Relaxed structures from a DFT study of C on Si's site near the interface of SiO2 on Si3N4

They can include metastable forms and reference structures, such as a clean host or a free molecule. Learned potentials proposed many of the starting structures, and made any amorphous part.

A periodic cell (CH11N81O75Si96, charge -2), relaxed in HSE06:
264
Lattice="11.3 0 0 0 11.3 0 0.0291 0.0511 25.4063" pbc="T T T"
Si 1.007 8.064 0.02
O 6.339 10.29 0.2
Si 6.871 8.754 0.269
Si 3.132 9.932 0.336
O 8.964 5.943 0.37
O 10.383 10.675 0.417
O 1.8 6.751 0.482
N 10.68 7.955 0.477
Si 9.531 2.223 0.736
O 4.892 6.202 0.674
N 4.183 8.634 0.888
N 1.609 9.41 0.916
O 10.965 2.863 0.997
Si 3.167 3.858 0.973
Si 5.897 4.978 1
N 3.734 0.007 1.139
Si 1.135 2.039 1.091
N 8.227 3.146 1.256
Si 5.458 11.033 1.3
Si 9.962 6.688 1.398
N 4.859 3.652 1.531
N 6.146 1.205 1.567
O 2.55 2.515 1.856
N 6.615 8.123 1.869
N 9.123 0.91 1.965
N 11.176 5.602 1.963
Si 1.483 6.25 1.953
Si 10.533 11.203 1.966
Si 7.641 1.709 2.098
N 2.61 5.008 2.163
N 0.578 0.95 2.329
N 6.962 5.393 2.351
Si 5.025 8.597 2.404
Si 5.346 2.356 2.6
Si 1.256 9.301 2.598
Si 7.921 4.014 2.707
Si 7.326 6.995 2.921
N 9.085 7.127 2.9
N 10.922 9.838 2.926
N 5.2 10.224 2.856
Si 3.726 11.151 2.902
H 10.237 9.092 2.962
N 1.432 7.641 3.098
N 6.904 2.737 3.358
Si 10.932 4.669 3.388
H 3.505 7.172 3.474
N 2.36 10.276 3.533
N 4.269 1.376 3.636
N 9.406 3.949 3.643
N 0.827 3.505 3.737
Si 2.373 4.268 3.68
N 4.375 7.628 3.694
H 9.645 1.621 3.915
Si 0.646 1.783 3.862
Si 9.601 6.729 4.522
N 10.404 1.432 4.553
N 2.392 5.709 4.61
N 11.116 6.035 4.624
N 6.782 7.407 4.581
Si 1.3 6.947 4.688
N 3.399 3.587 4.91
N 1.903 1.223 4.958
Si 3.482 1.934 5.075
N 8.398 5.568 5.14
Si 5.197 7.264 5.139
Si 1.853 10.795 5.1
H 7.285 2.548 5.165
Si 8.986 4.008 5.367
N 0.291 10.457 5.688
Si 10.25 0.353 5.794
N 9.214 7.799 5.845
N 7.973 2.739 5.907
Si 3.251 5.029 5.857
Si 7.736 6.865 5.912
N 4.805 5.719 5.998
H 10.87 4.889 6.247
N 1.841 7.703 6.193
N 3.018 10.181 6.253
N 8.89 10.709 6.276
H 5.507 10.72 6.393
N 10.169 4.224 6.557
N 5.027 8.32 6.557
N 4.134 1.584 6.674
Si 3.315 8.558 6.782
Si 9.253 9.103 6.879
Si 4.237 11.177 6.947
N 2.243 5.179 7.312
N 10.685 0.864 7.353
Si 5.733 5.305 7.396
N 6.948 6.583 7.391
Si 0.318 10.659 7.384
Si 7.426 2.518 7.506
N 6.023 3.577 7.637
Si 1.813 6.801 7.705
N 7.655 9.189 7.739
Si 7.945 10.919 7.737
Si 6.284 8.165 7.833
N 6.763 0.893 7.907
N 10.723 9.302 7.952
N 1.597 0.226 8.149
Si 4.644 2.575 8.064
Si 10.228 3.797 8.168
N 0.565 3.171 8.256
N 3.135 7.706 8.314
Si 0.508 1.513 8.414
N 8.889 2.734 8.473
Si 1.938 4.085 8.583
N 4.189 10.873 8.683
N 4.858 5.562 8.829
N 3.238 3.11 8.873
N 0.571 6.968 8.919
Si 5.635 0.395 9.218
N 8.839 11.186 9.183
Si 0.226 8.615 9.278
Si 4.268 7.036 9.423
Si 2.575 10.985 9.417
N 10.205 4.87 9.519
N 5.587 8.168 9.46
Si 9.383 1.482 9.555
H 5.25 5.005 9.577
N 5.068 1.883 9.693
N 1.681 9.557 9.851
N 11.064 1.291 9.976
H 9.321 4.929 9.999
N 1.693 4.85 10.128
Si 0.226 5.748 10.157
N 6.431 10.68 10.304
Si 3.538 2.31 10.394
N 2.39 1.004 10.663
Si 8.022 11.209 10.671
Si 5.86 9.152 10.836
N 10.9 8.688 10.879
N 8.431 1.601 10.972
N 3.854 6.491 11.023
H 8.789 7.056 11.018
Si 2.908 5.024 11.32
Si 0.639 0.864 11.362
Si 1.171 9.21 11.444
N 3.643 3.478 11.7
Si 9.968 7.543 11.745
N 11.152 6.25 11.807
O 7.058 8.755 11.901
N 4.482 9.151 11.931
N 8.696 10.776 12.22
Si 3.763 7.62 12.314
N 0.955 10.673 12.261
N 2.032 8.008 12.381
Si 9.073 1.185 12.48
N 10.783 1.585 12.602
O 2.21 5.409 12.752
O 5.592 4.717 12.927
Si 1.137 6.612 12.905
Si 7.458 9.926 13
N 6.098 11.036 13.05
Si 4.504 3.519 13.241
N 9.609 8.162 13.303
Si 4.635 10.202 13.338
H 10.182 8.973 13.507
O 3.286 11.079 13.53
O 5.384 2.218 13.579
O 8.019 1.653 13.654
N 4.663 7.029 13.752
Si 1.719 10.72 13.778
Si 6.02 5.943 13.897
O 7.459 6.749 13.858
Si 6.5 1.134 13.951
Si 0.104 1.839 14.151
O 1.128 3.074 14.275
O 0.828 6.872 14.489
Si 8.429 7.912 14.519
O 0.968 0.552 14.603
O 3.571 3.707 14.6
O 1.513 9.403 14.657
N 7.601 9.423 14.656
N 4.887 9.506 14.922
O 10.217 1.996 15.211
O 6.252 5.133 15.288
Si 4.535 7.876 15.258
Si 1.529 8.002 15.443
O 6.405 0.519 15.467
Si 2.245 3.248 15.454
Si 6.319 10.178 15.649
O 3.05 7.604 15.802
O 9.146 7.663 15.942
O 2.475 1.822 16.244
O 5.618 7.313 16.356
O 1.569 4.313 16.52
Si 6.355 5.885 16.714
Si 10.276 1.883 16.817
O 10.568 5.758 16.944
O 0.834 8.228 16.866
O 0.17 0.917 17.283
O 8.822 1.41 17.259
O 7.843 6.059 17.342
Si 9.331 6.746 17.272
O 6.219 9.964 17.262
Si 1.776 0.839 17.398
O 10.567 3.308 17.457
Si 0.244 4.578 17.474
O 2.037 10.514 17.519
O 5.526 4.931 17.676
Si 1.299 9.167 18.131
O 7.389 3.195 18.632
O 2.346 1.546 18.73
Si 8.075 1.729 18.65
O 9.684 7.484 18.672
Si 5.914 10.745 18.669
O 4.454 0.126 18.788
O 6.912 0.673 18.794
O 4.774 2.781 18.784
Si 5.942 3.898 18.845
O 11.195 9.609 18.803
O 0.636 4.82 18.999
O 2.195 8.238 19.125
Si 3.859 1.548 19.306
Si 10.059 8.778 19.619
O 9.151 1.485 19.812
O 8.648 9.537 19.791
O 6.137 9.824 19.975
O 6.064 4.845 20.135
O 3.862 6.359 20.236
Si 2.576 7.352 20.482
Si 0.809 4.848 20.614
O 3.738 1.763 20.887
O 1.337 6.357 20.882
Si 7.481 9.797 20.901
O 1.903 3.714 20.961
Si 4.953 5.519 21.115
O 10.651 8.629 21.116
Si 9.198 0.881 21.324
O 10.725 4.47 21.415
O 10.486 11.249 21.548
O 2.961 8.367 21.638
O 7.863 11.247 21.568
Si 3.178 3.056 21.704
O 4.342 4.165 21.769
O 7.295 8.637 21.994
O 5.713 6.497 22.132
O 9.263 2.244 22.196
Si 11.073 9.843 22.187
O 1.339 10.019 22.354
Si 10.165 3.522 22.647
Si 6.78 7.41 22.949
O 2.756 2.392 23.107
Si 2.47 8.892 23.131
O 0.192 2.927 23.319
O 8.062 6.476 23.297
O 10.189 9.568 23.527
O 9.257 4.296 23.741
C 3.135 5.109 23.81
O 1.154 8.17 23.848
O 3.551 7.672 23.896
Si 1.507 2.479 24.098
O 3.127 10.077 24.125
N 6.144 7.923 24.435
Si 8.268 5.369 24.47
H 9.407 1.73 24.795
N 3.607 4.676 24.787
O 6.822 4.848 25.016
O 1.275 1.205 25.077
Si 4.586 7.526 25.085
Si 9.95 9.36 25.105
O 8.434 8.965 25.335
O 1.766 3.48 25.379

A periodic cell (H11N81O75Si97), relaxed in r2SCAN:
264
Lattice="11.3 0 0 0 11.3 0 0.0291 0.0511 25.4063" pbc="T T T"
O 8.432 8.854 0.028
O 6.312 10.151 0.143
Si 6.875 8.626 0.255
Si 3.235 9.728 0.303
O 10.54 10.59 0.313
O 9.001 5.9 0.369
O 1.732 6.487 0.366
N 10.725 7.858 0.429
Si 9.634 2.256 0.676
O 4.989 5.954 0.788
N 4.203 8.376 0.815
O 11.084 2.954 0.938
N 1.694 9.247 0.881
Si 1.155 2.024 1.057
Si 6.114 4.838 1.076
N 3.774 11.154 1.086
N 8.308 3.102 1.279
Si 3.482 3.85 1.293
Si 5.512 10.92 1.28
Si 9.995 6.623 1.411
N 6.261 1.057 1.602
O 2.556 2.565 1.664
N 5.083 3.538 1.723
N 9.261 0.865 1.812
N 6.635 7.977 1.845
Si 10.625 11.133 1.876
N 11.21 5.514 1.978
Si 1.507 6.149 1.984
Si 7.773 1.602 2.062
N 0.682 0.888 2.217
N 2.706 4.995 2.293
N 7.113 5.294 2.428
Si 5.034 8.424 2.367
Si 1.308 9.203 2.578
Si 5.516 2.174 2.713
Si 8.036 3.901 2.786
N 10.984 9.775 2.847
N 5.212 10.067 2.804
N 9.156 7.109 2.905
H 10.271 9.059 2.943
Si 3.763 11.025 2.88
Si 7.395 6.934 2.958
N 1.475 7.549 3.067
N 7.077 2.557 3.401
Si 10.983 4.613 3.44
H 3.644 6.881 3.469
N 2.386 10.188 3.509
N 4.305 1.276 3.623
N 0.89 3.432 3.723
N 9.495 3.851 3.721
N 4.406 7.5 3.693
Si 0.712 1.699 3.829
Si 2.396 4.25 3.821
H 9.717 1.843 4.072
N 10.467 1.286 4.448
Si 9.663 6.714 4.542
N 11.17 5.992 4.628
N 6.834 7.378 4.592
N 2.43 5.673 4.712
Si 1.348 6.917 4.725
N 1.96 1.145 4.905
N 3.445 3.529 4.966
Si 3.529 1.865 5.097
N 8.449 5.546 5.124
Si 1.895 10.717 5.096
H 7.411 2.455 5.201
Si 5.248 7.214 5.16
Si 9.037 4.006 5.446
N 0.329 10.403 5.666
Si 10.283 0.305 5.778
Si 3.313 4.986 5.948
Si 7.793 6.836 5.932
N 9.277 7.769 5.857
N 8.067 2.698 5.954
N 4.871 5.666 6.021
N 1.854 7.696 6.208
N 3.075 10.139 6.233
N 8.921 10.675 6.273
H 10.886 4.953 6.352
H 5.556 10.679 6.398
N 10.197 4.266 6.635
N 5.069 8.275 6.56
N 4.177 1.536 6.678
Si 3.358 8.52 6.797
Si 9.298 9.078 6.899
Si 4.287 11.13 6.96
N 10.742 0.848 7.309
N 2.278 5.16 7.359
Si 5.795 5.266 7.435
N 7.009 6.547 7.408
Si 0.363 10.634 7.374
Si 7.473 2.48 7.546
N 6.068 3.538 7.647
Si 1.827 6.785 7.738
N 7.701 9.155 7.752
Si 7.986 10.891 7.751
N 6.801 0.863 7.915
Si 6.332 8.131 7.861
N 10.765 9.284 7.952
N 1.637 0.199 8.148
Si 4.679 2.546 8.087
Si 10.26 3.783 8.236
N 0.594 3.148 8.274
N 3.167 7.68 8.323
Si 0.536 1.485 8.412
N 8.931 2.707 8.504
Si 1.963 4.057 8.628
N 4.223 10.838 8.689
N 3.272 3.084 8.884
N 4.902 5.535 8.852
N 0.583 6.946 8.94
Si 5.668 0.365 9.237
N 8.882 11.165 9.193
Si 0.242 8.601 9.303
Si 4.296 7.009 9.446
Si 2.602 10.958 9.436
N 5.616 8.141 9.47
Si 9.406 1.464 9.598
N 10.222 4.85 9.579
H 5.272 4.975 9.612
N 5.104 1.854 9.71
N 1.7 9.539 9.872
N 11.091 1.266 9.976
H 9.363 4.839 10.109
N 1.71 4.826 10.162
Si 0.244 5.732 10.202
N 6.471 10.642 10.3
Si 3.574 2.291 10.421
N 2.421 0.985 10.671
Si 8.056 11.174 10.683
Si 5.864 9.136 10.85
N 10.901 8.683 10.893
N 8.437 1.577 10.992
N 3.861 6.491 11.039
H 8.791 7.049 11.043
Si 0.652 0.859 11.38
Si 2.925 5.016 11.354
Si 1.173 9.208 11.471
N 3.673 3.472 11.715
N 11.161 6.245 11.837
Si 9.969 7.538 11.771
O 7.039 8.737 11.936
N 4.461 9.178 11.915
N 8.706 10.75 12.239
Si 3.761 7.638 12.323
N 0.948 10.674 12.282
N 2.03 8.005 12.404
Si 9.082 1.165 12.503
N 10.783 1.594 12.604
O 2.225 5.404 12.782
O 5.611 4.741 12.935
Si 1.145 6.604 12.937
Si 7.434 9.935 13.01
N 6.086 11.064 13.039
Si 4.533 3.537 13.26
N 9.617 8.158 13.328
Si 4.606 10.249 13.322
H 10.19 8.973 13.529
O 3.259 11.135 13.534
O 5.416 2.244 13.601
O 8.047 1.628 13.693
N 4.654 7.053 13.758
Si 1.697 10.745 13.81
Si 6.01 5.963 13.921
O 7.46 6.75 13.902
Si 6.51 1.142 13.97
Si 0.118 1.889 14.142
O 1.213 3.068 14.178
O 0.827 6.869 14.517
Si 8.417 7.941 14.531
O 0.902 0.557 14.637
O 3.609 3.745 14.624
O 1.517 9.416 14.679
N 7.569 9.44 14.658
N 4.843 9.547 14.905
O 10.271 2.21 15.213
O 6.191 5.16 15.332
Si 4.512 7.917 15.252
Si 2.253 3.284 15.42
O 6.387 0.527 15.484
Si 1.522 8.009 15.46
Si 6.283 10.185 15.642
O 3.042 7.619 15.838
O 9.123 7.765 15.972
O 2.426 1.863 16.242
O 5.63 7.401 16.337
O 1.524 4.354 16.453
Si 6.327 5.969 16.724
Si 10.244 1.996 16.81
O 10.496 5.776 16.827
O 0.797 8.228 16.877
O 8.744 1.563 17.153
Si 9.305 6.784 17.243
O 0.079 0.948 17.262
O 7.823 6.1 17.34
O 6.159 9.948 17.251
Si 1.687 0.882 17.366
Si 0.215 4.661 17.409
O 1.968 10.558 17.472
O 10.596 3.354 17.579
O 5.465 5.135 17.765
Si 1.215 9.237 18.094
O 4.673 2.788 18.374
Si 7.968 1.79 18.544
O 7.267 3.252 18.601
Si 5.833 10.764 18.622
O 6.832 0.699 18.703
O 2.253 1.559 18.73
O 9.676 7.5 18.665
O 11.098 9.699 18.738
O 4.375 0.152 18.753
Si 5.788 3.908 18.752
O 0.605 5.118 18.897
Si 3.82 1.632 19.128
O 2.093 8.366 19.171
Si 9.983 8.842 19.548
O 9.055 1.489 19.696
O 8.564 9.577 19.766
O 6.033 9.833 19.939
O 5.706 4.598 20.201
O 3.83 6.553 20.248
Si 0.737 4.974 20.5
Si 2.498 7.467 20.484
O 3.912 2.088 20.675
O 1.839 3.808 20.719
O 1.305 6.441 20.946
Si 7.374 9.837 20.855
Si 4.832 5.604 21.126
O 10.606 8.743 21.058
Si 8.965 0.988 21.233
O 10.65 4.54 21.284
Si 3.125 3.225 21.509
O 7.662 11.325 21.487
O 10.236 0.063 21.609
O 2.848 8.504 21.682
O 8.942 2.41 22.018
O 3.985 4.513 21.996
O 5.845 6.511 21.97
O 7.288 8.708 22.011
Si 10.828 9.957 22.144
O 1.097 10.258 22.412
Si 10.027 3.546 22.45
O 2.634 2.451 22.816
Si 6.828 7.402 22.885
O 11.261 2.66 22.987
Si 2.186 9.188 22.971
O 8.123 6.492 23.279
O 10.086 9.459 23.495
Si 1.375 2.915 23.682
O 9.327 4.315 23.699
O 1.405 4.602 23.784
O 1.234 8.143 23.799
N 3.608 6.676 23.904
O 3.201 9.842 24.064
Si 8.329 5.363 24.433
Si 2.653 5.468 24.386
N 6.154 7.788 24.406
H 9.549 1.814 24.714
O 1.483 1.853 24.905
O 6.917 4.772 25.018
O 3.355 4.221 25.148
Si 4.676 7.176 25.064
Si 9.959 9.278 25.088
Si 1.059 8.025 25.377
